Within optB88-vdW//r2SCAN+rVV10, the reaction [CHO2]* + MoCl5 → Cl* + [CHO2]MoCl4 at a full inhibitor layer of HCOOH (bound by HCOOH + OH* → CHO2* + H2O; 4.1 per nm²), less one molecule per cell, on amorphous SiO2 with 4.1 OH per nm² (1.45 nm² cell) (remark: not checked against measurements; one patch of a glass that a learned potential made; the separated products may be too high; the slab has a lower form) is found to have a net reaction energy with reactants and products at infinite separation of 0.25 eV.